Simulation summary

Q: What does perturbation theory (r2SCAN) give for Sr$_3$ZnON$_2$ (P4/mmm)?
A: The high-frequency dielectric constant ε$_∞$ used in the AMSET calculation is 5.0.

Q: What does DFT (r2SCAN) give for KSbB$_2$O$_6$ (Cc)?
A: The largest eigenvalue of κ$_{lat}$ (r2SCAN, phonon BTE, T = 300 K) is 2.59 W/(m K).

Task: estimate the DFT (r2SCAN) result for a (11$\bar{2}$0)-oriented Pd$_2$InTe surface (P$\bar{6}$m2).
Answer: WF 4.7 eV

Task: estimate the DFT (r2SCAN) result for a (010)-oriented LiCuCO$_3$ surface (Ibca) (remark: may be polar).
Answer: E$_{surf}$ 0.7 J/m^2

Q: What does hybrid DFT (HSE06) give for Ga$_2$Sn$_2$S$_5$ (Pna2$_1$)?
A: The computed band gap is 2.3 eV.
Experimentally, Ga2Sn2S5 (orthorhombic) has a band gap of 2.14 eV.

Q: What does DFT (PBEsol) give for MnPt$_7$Ge$_2$ (I4/mmm)?
A: The largest phonon-limited transport spin polarisation along any direction is 0.00 %, the magnitude of the mean spin polarization P of the phonon-limited conductivity is 0.00 % and the smallest principal value of the phonon-limited resistivity tensor at 300 K is 21.30 μΩ·cm.

Task: estimate the r2SCAN, with independent particles result for Zr$_2$Co$_6$B (Fm$\bar{3}$m).
Answer: k$_{film}$(365 nm) 3.47 and refractive index n of the film at 365 nm 2.38

Task: estimate the r2SCANh, of the electrons alone, at long wavelengths result for BaZn(CO$_3$)$_2$ (R$\bar{3}$).
Answer: linear birefringence 0.178 and optical index n 1.679

Task: estimate the DFT (r2SCAN) result for half-Heusler VCoSb.
Answer: volume 16 A^3/atom

Q: What does HSE06, with r2SCAN's spin-orbit correction give for spinel ZnIn$_2$O$_4$ (Fd$\bar{3}$m)?
A: The computed photodiode E$_g$ is 2.95 eV.

Q: What does DFT (PBEsol) give for YCuSb2 (P4/nmm)?
A: The volume is 22 A^3/atom.

Task: estimate the BSE on r2SCAN result for In$_7$GeIrO$_8$ (F$\bar{4}$3m).
Answer: O K-edge linear dichroism 0.00 Mb and Bethe-Salpeter exciton binding energy E$_b$ of the first O 1s absorption peak -2.2 eV

Q: What does Ziman's formula (on r2SCAN's electron-phonon coupling, with PBEsol's spin-orbit correction) give for Ni$_3$InSn$_2$ (P6/mmm)?
A: The d ln ρ$_e$-ph/dT at T = 300 K (r2SCAN, SOC-corrected where applicable) is 0.361 % per K.

Q: What does DFT (r2SCAN) give for Ca$_3$PdZn$_2$ (Pnma)?
A: The net magnetic moment μ is 0.0 μB per atom.

Q: What does DFT (r2SCAN) give for YWN$_2$ (P$\bar{1}$)?
A: The calculated density is 10.57 g cm⁻³ and the cohesive energy E$_c$ is 6.47 eV/atom.

Task: estimate the hybrid DFT (HSE06) result for BiTiNbO$_6$ (P1).
Answer: computed lowest direct bandgap 3.74 eV

Task: estimate the DFT (r2SCAN) result for a (01$\bar{1}$2)-oriented Ru$_2$Al$_3$ surface (P$\bar{3}$m1).
Answer: E$_{surf}$ 1.9 J/m^2

Task: estimate the AMSET without the carriers' screening of phonons (r2SCAN's bands fitted to HSE06's, with spin-orbit coupling) result for Cu2MgSiSe4 (Pmn21).
Answer: electron mobility at 600 K (AMSET) 177 cm²/(V s), AMSET power factor at 600 K and optimal electron doping 5.8 μW/(cm K²), S (AMSET, n$_e$ = 10¹⁹ cm⁻³, T = 600 K) -181 uV/K, peak dimensionless figure of merit for electron carriers at 600 K with an assumed phonon thermal conductivity κ$_{ph}$ 0.29, AMSET electron mobility along the second-best axis at 600 K 183 cm²/(V s) and electron POP scattering rate at 600 K (undoped crystal) 44.5 per ps

Task: estimate the DFT (r2SCAN) result for a (10$\bar{4}$)-oriented Y$_6$Se$_2$S surface (P2$_1$/c).
Answer: E$_{surf}$ 0.8 J/m^2

Task: estimate the DFT (r2SCAN) result for CsK(BH4)2 (R-3m).
Answer: net magnetic moment μ 0.0 μB per atom

Task: estimate the DFT (r2SCAN) result for Ca3Zn4Ge4 (Immm).
Answer: enthalpy of formation -0.5 eV/atom

Task: estimate the DFT (r2SCAN) result for a (130)-oriented Zr$_3$ZnO surface (Cmcm).
Answer: WF 3.7 eV

Task: estimate the DFT (r2SCAN) result for Cu$_3$Ga$_3$SnSe$_8$ (P$\bar{4}$) (temperature: 300).
Answer: largest eigenvalue of κ$_{lat}$ (r2SCAN, phonon BTE, T = 300 K) 5.31 W/(m K), mean κ$_{lat}$ at 300 K with no phonon–isotope scattering (r2SCAN phonon BTE) 5.30 W/(m K), r2SCAN BTE 4ph share of heat-carrying phonon scattering at T = 300 K 10.3 %, phonon mean-free-path at a normalised accumulated thermal conductivity of 0.5 at 300 K (Peierls–Boltzmann equation, r²SCAN) 147.8 nm, phononic thermal conductivity κ$_{ph}$ parallel to the crystallographic a axis at 300 K from the BTE at the r2SCAN level 5.31 W/(m K) and lattice thermal conductivity along the b axis at 300 K (BTE, r2SCAN) 5.31 W/(m K)

Q: What does DFT (r2SCAN) give for a (0001)-oriented corundum-type Mg$_4$Ta$_2$O$_9$ surface?
A: The ionisation energy is 5.7 eV.